Computed values

non-crystalline InGaZnO4 formed by cooling at 3 kelvin per picosecond, Zn atom (bonded to 4 O; 3.10 Å from the defect) at interstitial H (charge +1; as a hydroxyl; nearest metals Zn at 2.5 Å, In at 2.6 Å, Ga at 2.9 Å, Zn at 2.9 Å and Zn at 3.1 Å)
functional: HSE06 on r²SCAN geometries
remark: such values missed their lab check; a learned potential made the glass; includes a lasting rearrangement of the glass
quadrupole coupling C_Q of ⁶⁷Zn: 33.8 MHz

a-InZnO (In:Zn = 1:3), Zn atom (bonded to 5 O at 2.04 to 2.17 Å), defect-free, melt-quenched sample 3
functional: LAK on r²SCAN geometries
remark: such values missed their lab check; a learned potential made the glass
quadrupole coupling C_Q of ⁶⁷Zn: 15.5 MHz

amorphous In-Zn oxide (In:Zn = 1:5), Zn atom (bonded to 5 O; 2.73 Å from the defect) at interstitial H (charge +1; as a hydroxyl; nearest metals Zn at 2.4 Å, Zn at 2.4 Å, Zn at 2.6 Å, Zn at 2.7 Å and Zn at 2.7 Å)
functional: LAK on r²SCAN geometries
remark: such values missed their lab check; a learned potential made the glass
quadrupole coupling C_Q of ⁶⁷Zn: 16.1 MHz

In-Ga-Zn oxide (amorphous, 1:1:4 metal atomic ratio), Zn atom (bonded to 4 O; 3.93 Å from the defect) at an O vacancy holding one H (charge -1; as H on metal; the missing O was bonded to 4 Zn; nearest metals Zn at 1.5 Å, Zn at 1.7 Å, In at 2.1 Å, Zn at 2.7 Å and Zn at 3.3 Å)
functional: HSE06 on r²SCAN geometries
remark: such values missed their lab check; a learned potential made the glass; it may ionize in a larger cell; metals trap two of the electrons, and in HSE06 such forms are almost never as stable as charge +1
quadrupole coupling C_Q of ⁶⁷Zn: 16.9 MHz